First-principles data

Na3Ca2UO6 (C2/m)
functional: r2SCAN+U
DOS effective mass m$_d$* of the conduction band: 11 m_0
N$_C$ (300 K): 9.2e+20 cm⁻³
spacing of the two lowest conduction bands in the spin channel of the CBM: 0.00 eV
spin splitting between the conduction band edges: 0.09 eV
m*$_{DOS}$,h: 27 m_0
valence band effective density of states N$_v$ at 300 K: 3.6e+21 cm⁻³

Cs2CaMgP2 (P-4m2)
functional: r2SCAN+rVV10
DOS effective mass m$_d$* of the conduction band: 0.45 m_0
N$_C$ (300 K): 7.6e+18 cm⁻³
spacing of the two lowest CBs: 0.63 eV
hole mass: 2.9 m_0
m*$_{DOS}$,h: 6.9 m_0
valence band effective density of states N$_v$ at 300 K: 4.6e+20 cm⁻³

PbMnSn$_2$Cl$_8$ (No. 2)
functional: r2SCAN+U+rVV10
DOS effective mass m$_d$* of the conduction band: 3.6 m_0
N$_C$ (300 K): 1.7e+20 cm⁻³
spacing of the two lowest conduction bands in the spin channel of the CBM: 0.01 eV
hole mass: 1.8 m_0
m*$_{DOS}$,h: 2.5 m_0
valence band effective density of states N$_v$ at 300 K: 9.9e+19 cm⁻³

Dy$_3$WO$_6$(BO$_3$) (No. 173)
functional: r²SCAN
DOS effective mass m$_d$* of the conduction band: 2.7 m_0
N$_C$ (300 K): 1.1e+20 cm⁻³
spacing of the two lowest CBs: 0.22 eV
hole mass: 3.3 m_0
m*$_{DOS}$,h: 6.1 m_0
valence band effective density of states N$_v$ at 300 K: 3.8e+20 cm⁻³

PbCrIO$_6$ (No. 149)
functional: r²SCAN
DOS effective mass m$_d$* of the conduction band: 1.5 m_0
N$_C$ (300 K): 4.6e+19 cm⁻³
spacing of the two lowest conduction bands in the spin channel of the CBM: 0.19 eV
hole mass: 7.2 m_0
m*$_{DOS}$,h: 11 m_0
valence band effective density of states N$_v$ at 300 K: 8.9e+20 cm⁻³

CaIn2Se4 (Cccm)
functional: r2SCAN+rVV10
DOS effective mass m$_d$* of the conduction band: 1.3 m_0
N$_C$ (300 K): 3.7e+19 cm⁻³
spacing of the two lowest CBs: 0.66 eV
hole mass: 0.68 m_0
m*$_{DOS}$,h: 1.2 m_0
valence band effective density of states N$_v$ at 300 K: 3.3e+19 cm⁻³

C$_{16}$H$_{16}$FNO$_3$ (No. 4)
functional: r2SCAN+rVV10
DOS effective mass m$_d$* of the conduction band: 13 m_0
N$_C$ (300 K): 1.2e+21 cm⁻³
spacing of the two lowest CBs: 0.00 eV
hole mass: 12 m_0
m*$_{DOS}$,h: 8.5 m_0
valence band effective density of states N$_v$ at 300 K: 6.3e+20 cm⁻³

CsCo$_4$Cl$_8$ (No. 143)
functional: r2SCAN+U+rVV10
DOS effective mass m$_d$* of the conduction band: 1.3 m_0
N$_C$ (300 K): 3.7e+19 cm⁻³
spacing of the two lowest conduction bands in the spin channel of the CBM: 0.29 eV
spin splitting between the conduction band edges: 0.34 eV
hole mass: 5.7 m_0
m*$_{DOS}$,h: 9.6 m_0

NaCa$_2$ReN$_4$ (No. 31)
functional: r²SCAN
DOS effective mass m$_d$* of the conduction band: 6.0 m_0
N$_C$ (300 K): 3.6e+20 cm⁻³
spacing of the two lowest CBs: 0.00 eV
hole mass: 5.6 m_0
m*$_{DOS}$,h: 11 m_0
valence band effective density of states N$_v$ at 300 K: 9.3e+20 cm⁻³

CdSe (No. 186)
functional: r2SCAN+rVV10
DOS effective mass m$_d$* of the conduction band: 0.098 m_0
N$_C$ (300 K): 7.7e+17 cm⁻³
spacing of the two lowest CBs: 1.45 eV
hole mass: 1.1 m_0
m*$_{DOS}$,h: 1.8 m_0
valence band effective density of states N$_v$ at 300 K: 5.9e+19 cm⁻³
measured: CdSe (wurtzite, P63mc): hole mass 0.63 m_e (density-of-states, valence band v1)

Na$_6$Zn(SO$_4$)$_4$·2H$_2$O (No. 2)
functional: r²SCAN
DOS effective mass m$_d$* of the conduction band: 0.53 m_0
N$_C$ (300 K): 9.6e+18 cm⁻³
spacing of the two lowest CBs: 1.72 eV
hole mass: 10 m_0
m*$_{DOS}$,h: 11 m_0
valence band effective density of states N$_v$ at 300 K: 9.3e+20 cm⁻³

Cu5Cr2O2(PO4)4 (C2)
functional: r2SCAN+U
DOS effective mass m$_d$* of the conduction band: 17 m_0
N$_C$ (300 K): 1.7e+21 cm⁻³
spacing of the two lowest conduction bands in the spin channel of the CBM: 0.60 eV
hole mass: 9.7 m_0
m*$_{DOS}$,h: 6.4 m_0
valence band effective density of states N$_v$ at 300 K: 4.1e+20 cm⁻³

Cs$_2$MnSe$_2$ (No. 72)
functional: r2SCAN+rVV10
DOS effective mass m$_d$* of the conduction band: 0.40 m_0
N$_C$ (300 K): 6.3e+18 cm⁻³
spacing of the two lowest conduction bands in the spin channel of the CBM: 0.35 eV
hole mass: 5.9 m_0
m*$_{DOS}$,h: 7.6 m_0
valence band effective density of states N$_v$ at 300 K: 5.3e+20 cm⁻³

antifluorite Li$_2$Te
functional: r²SCAN
DOS effective mass m$_d$* of the conduction band: 0.77 m_0
N$_C$ (300 K): 1.7e+19 cm⁻³
spacing of the two lowest CBs: 2.04 eV
hole mass: 0.79 m_0
m*$_{DOS}$,h: 2.6 m_0
valence band effective density of states N$_v$ at 300 K: 1e+20 cm⁻³

Na$_2$Ce$_2$Cl$_7$ (No. 44)
functional: r2SCAN+U
DOS effective mass m$_d$* of the conduction band: 18 m_0
N$_C$ (300 K): 1.8e+21 cm⁻³
spacing of the two lowest conduction bands in the spin channel of the CBM: 0.09 eV
spin splitting between the conduction band edges: 0.33 eV
hole mass: 36 m_0
m*$_{DOS}$,h: 14 m_0

TiSi$_2$O$_6$ (No. 15)
functional: r²SCAN
DOS effective mass m$_d$* of the conduction band: 16 m_0
N$_C$ (300 K): 1.6e+21 cm⁻³
spacing of the two lowest CBs: 0.05 eV
hole mass: 2.7 m_0
m*$_{DOS}$,h: 5.8 m_0
valence band effective density of states N$_v$ at 300 K: 3.5e+20 cm⁻³

C$_{17}$H$_{15}$N$_2$O$_3$P (No. 2)
functional: r2SCAN+rVV10
DOS effective mass m$_d$* of the conduction band: 7.6 m_0
N$_C$ (300 K): 5.2e+20 cm⁻³
spacing of the two lowest CBs: 0.03 eV
m*$_{DOS}$,h: 14 m_0
valence band effective density of states N$_v$ at 300 K: 1.3e+21 cm⁻³
energy separation between the two highest valence bands: 0.04 eV

(NH$_4$)$_2$CO$_3$·H$_2$O (No. 62)
functional: r2SCAN+rVV10
DOS effective mass m$_d$* of the conduction band: 0.63 m_0
N$_C$ (300 K): 1.2e+19 cm⁻³
spacing of the two lowest CBs: 0.85 eV
hole mass: 21 m_0
m*$_{DOS}$,h: 21 m_0
valence band effective density of states N$_v$ at 300 K: 2.3e+21 cm⁻³

TiICl2 (Amm2)
functional: r2SCAN+U+rVV10
DOS effective mass m$_d$* of the conduction band: 16 m_0
N$_C$ (300 K): 1.5e+21 cm⁻³
spacing of the two lowest conduction bands in the spin channel of the CBM: 0.00 eV
hole mass: 3.1 m_0
m*$_{DOS}$,h: 6.6 m_0
valence band effective density of states N$_v$ at 300 K: 4.2e+20 cm⁻³

C11H12ClN (P21)
functional: r2SCAN+rVV10
DOS effective mass m$_d$* of the conduction band: 10 m_0
N$_C$ (300 K): 8.3e+20 cm⁻³
spacing of the two lowest CBs: 0.00 eV
hole mass: 4.9 m_0
m*$_{DOS}$,h: 6.5 m_0
valence band effective density of states N$_v$ at 300 K: 4.2e+20 cm⁻³

CsGdMnS$_3$ (No. 63)
functional: r2SCAN+rVV10
DOS effective mass m$_d$* of the conduction band: 3.2 m_0
N$_C$ (300 K): 1.4e+20 cm⁻³
spacing of the two lowest conduction bands in the spin channel of the CBM: 0.05 eV
hole mass: 4.7 m_0
m*$_{DOS}$,h: 6.7 m_0
valence band effective density of states N$_v$ at 300 K: 4.3e+20 cm⁻³

K2Hg3Ge2S8 (C2)
functional: r2SCAN+rVV10
DOS effective mass m$_d$* of the conduction band: 0.42 m_0
N$_C$ (300 K): 6.9e+18 cm⁻³
spacing of the two lowest CBs: 0.71 eV
hole mass: 0.87 m_0
m*$_{DOS}$,h: 0.86 m_0
valence band effective density of states N$_v$ at 300 K: 2e+19 cm⁻³

C$_{17}$H$_{13}$BrClNO (No. 2)
functional: r2SCAN+rVV10
DOS effective mass m$_d$* of the conduction band: 6.3 m_0
N$_C$ (300 K): 4e+20 cm⁻³
spacing of the two lowest CBs: 0.00 eV
hole mass: 6.7 m_0
m*$_{DOS}$,h: 4.9 m_0
valence band effective density of states N$_v$ at 300 K: 2.7e+20 cm⁻³

V$_2$WO$_8$ (No. 8)
functional: r²SCAN
DOS effective mass m$_d$* of the conduction band: 2.4 m_0
N$_C$ (300 K): 9.2e+19 cm⁻³
spacing of the two lowest CBs: 0.89 eV
hole mass: 2.5 m_0
m*$_{DOS}$,h: 4.0 m_0
valence band effective density of states N$_v$ at 300 K: 2e+20 cm⁻³

Hg$_2$SnSiP$_4$ (No. 82)
functional: r²SCAN
DOS effective mass m$_d$* of the conduction band: 0.074 m_0
N$_C$ (300 K): 5.1e+17 cm⁻³
spacing of the two lowest CBs: 0.91 eV
hole mass: 0.49 m_0
m*$_{DOS}$,h: 0.89 m_0
valence band effective density of states N$_v$ at 300 K: 2.1e+19 cm⁻³

AsPS$_3$ (No. 46)
functional: r2SCAN+rVV10
DOS effective mass m$_d$* of the conduction band: 0.85 m_0
N$_C$ (300 K): 2e+19 cm⁻³
spacing of the two lowest CBs: 0.21 eV
hole mass: 0.89 m_0
m*$_{DOS}$,h: 3.2 m_0
valence band effective density of states N$_v$ at 300 K: 1.5e+20 cm⁻³

C$_6$H$_{18}$N$_{16}$O$_6$ (No. 2)
functional: r2SCAN+rVV10
DOS effective mass m$_d$* of the conduction band: 5.2 m_0
N$_C$ (300 K): 2.9e+20 cm⁻³
spacing of the two lowest CBs: 0.08 eV
hole mass: 6.7 m_0
m*$_{DOS}$,h: 7.7 m_0
valence band effective density of states N$_v$ at 300 K: 5.4e+20 cm⁻³

RbIn$_2$NpI$_6$ (No. 146)
functional: r2SCAN+rVV10
DOS effective mass m$_d$* of the conduction band: 17 m_0
N$_C$ (300 K): 1.7e+21 cm⁻³
spacing of the two lowest conduction bands in the spin channel of the CBM: 0.05 eV
spin splitting between the conduction band edges: 0.78 eV
hole mass: 0.94 m_0
m*$_{DOS}$,h: 0.54 m_0

Sr$_2$Fe(CN)$_2$ (No. 72)
functional: r²SCAN
DOS effective mass m$_d$* of the conduction band: 6.0 m_0
N$_C$ (300 K): 3.7e+20 cm⁻³
spacing of the two lowest CBs: 0.14 eV
hole mass: 0.99 m_0
m*$_{DOS}$,h: 1.8 m_0
valence band effective density of states N$_v$ at 300 K: 6e+19 cm⁻³

K3BP2 (C2/c)
functional: r2SCAN+rVV10
DOS effective mass m$_d$* of the conduction band: 1.3 m_0
N$_C$ (300 K): 3.9e+19 cm⁻³
spacing of the two lowest CBs: 0.40 eV
hole mass: 1.6 m_0
m*$_{DOS}$,h: 1.7 m_0
valence band effective density of states N$_v$ at 300 K: 5.7e+19 cm⁻³

Sr$_2$AgBiS$_4$ (No. 10)
functional: r2SCAN+rVV10
DOS effective mass m$_d$* of the conduction band: 0.85 m_0
N$_C$ (300 K): 2e+19 cm⁻³
spacing of the two lowest CBs: 0.91 eV
hole mass: 0.73 m_0
m*$_{DOS}$,h: 1.3 m_0
valence band effective density of states N$_v$ at 300 K: 3.5e+19 cm⁻³

C$_{10}$H$_7$BrN$_2$ (No. 14)
functional: r2SCAN+rVV10
DOS effective mass m$_d$* of the conduction band: 2.8 m_0
N$_C$ (300 K): 1.1e+20 cm⁻³
spacing of the two lowest CBs: 0.02 eV
hole mass: 20 m_0
m*$_{DOS}$,h: 13 m_0
valence band effective density of states N$_v$ at 300 K: 1.1e+21 cm⁻³